{"formula": "O vacancy in the vicinity of the a-InGaZnO4/a-Al2O3 interface", "case": "distance to interface 1 = 1.2 Å, in a-Al2O3, nearest neighbors 2 × Al, 1 × Ga", "xc": "HSE06", "remark": "one site in one model", "total spin magnetic moment (q = 0) [μB]": 0.00, "shortest Al-Ga distance across the vacancy in charge state 0 [Å]": 2.45}
{"formula": "an O vacancy near the interface of SiO2 on Si(001) (model 2)", "case": "3.9 Å into the amorphous SiO2 from interface 1, at a site bonded to 2 Si", "xc": "HSE06", "remark": "one site in one model", "total spin magnetic moment (q = 0) [μB]": 0.00, "shortest Si-Si distance across the vacancy in charge state 0 [Å]": 2.43}
{"formula": "substitutional tin (Sn_Zn) with additional hydrogen near the a-Al2O3/a-InGaZn4O7 heterointerface", "case": "6.8 Å into the a-InGaZn4O7 from interface 1", "xc": "HSE06", "remark": "one site in one model", "total spin magnetic moment (q = +1) [μB]": 0.00}
{"formula": "Se vacancy with added 2 F near the interface of amorphous HfO2 on monolayer WSe2", "case": "at a depth of 1.6 Å in single-layer WSe2 from interface 1", "xc": "HSE06+D3(BJ)", "remark": "one site in one model", "total spin magnetic moment (q = -4) [μB]": 0.00}
{"formula": "N adatom on free-standing monolayer 2H-MoS2", "xc": "HSE06", "remark": "the same atoms are lower as another defect; such sites, shapes and spins missed their lab check", "total spin moment, charge state +1 [μB]": 0.0, "nearest-neighbor distance of the N atom (to S) in the +1 charge state [Å]": 1.56, "height of the N atom above the outermost atomic plane (q = +1) [Å]": 0.01, "Bader partial charge on the N atom, cell charge +1 [e]": -1.35, "total spin moment, charge state 0 [μB]": 1, "nearest-neighbor distance of the N atom (to S) in the 0 charge state [Å]": 1.53}
{"formula": "an N vacancy near the interface of Si4O5N2 on Si(001)", "case": "3.4 Å into the amorphous Si4O5N2 from interface 1, at a site bonded to 3 Si", "xc": "HSE06", "remark": "one site in one model", "total spin magnetic moment (q = 0) [μB]": 1, "shortest Si-Si distance across the vacancy in charge state 0 [Å]": 2.47, "maximum Hirshfeld spin moment on a single atom (Si), charge state 0 [μB]": 0.32}
{"formula": "an adatom of Bi on free-standing monolayer GaS", "xc": "HSE06", "remark": "such sites, shapes and spins missed their lab check", "total spin moment, charge state -1 [μB]": 2, "nearest-neighbor distance of the Bi atom (to Ga) in the -1 charge state [Å]": 2.70, "height of the Bi atom above the outermost atomic plane (q = -1) [Å]": 3.44, "Bader partial charge on the Bi atom, cell charge -1 [e]": -0.02}
{"formula": "Te_Ga point defect in suspended monolayer GaTe", "xc": "HSE06", "remark": "such sites, shapes and spins missed their lab check", "total spin moment, charge state +1 [μB]": 0.0, "total spin moment, charge state 0 [μB]": 1, "total spin moment, charge state -1 [μB]": 0.0, "total spin moment, charge state -2 [μB]": 1}